Calculated properties

compound & symmetry & functional & ΔE$_{coh}$ (DMC − DFT) [eV atom⁻¹] \\
\hline
monoclinic RbK2(CO3)F & C2, no. 5 & diffusion Monte Carlo on cohesion (with LDA's fixed nodes, against r²SCAN) & -0.03 \\
C5H10N2F2 & C2/c & diffusion Monte Carlo on cohesion (with LDA's fixed nodes, against r²SCAN+rVV10) & 0.00 \\
elpasolite Cs2KScCl6 & Fm-3m & diffusion Monte Carlo on cohesion (with LDA's fixed nodes, against r²SCAN) & 0.02 \\
Al$_{4}$Y$_{4}$O$_{11}$ & P1 & diffusion Monte Carlo on cohesion (with LDA's fixed nodes, against r²SCAN) & 0.09 \\
Ba$_{2}$BN$_{2}$Br & R-3m & diffusion Monte Carlo on cohesion (with LDA's fixed nodes, against r²SCAN) & -0.10 \\
AlSr$_{2}$SbO$_{6}$ & Fm-3m & diffusion Monte Carlo on cohesion (with LDA's fixed nodes, against r²SCAN) & 0.01 \\
BeMgSi$_{2}$Sb$_{4}$ & I-4 & diffusion Monte Carlo on cohesion (with LDA's fixed nodes, against r²SCAN) & -0.01 \\
Sr$_{6}$P$_{3}$N & Ia-3 & diffusion Monte Carlo on cohesion (with LDA's fixed nodes, against r²SCAN) & -0.16 \\
BaTe2 & I4/mcm & diffusion Monte Carlo on cohesion (with LDA's fixed nodes, against r²SCAN) & 0.08 \\
Al$_{2}$Mg$_{2}$S$_{5}$ & P-3m1 & diffusion Monte Carlo on cohesion (with LDA's fixed nodes, against r²SCAN+rVV10) & -0.13 \\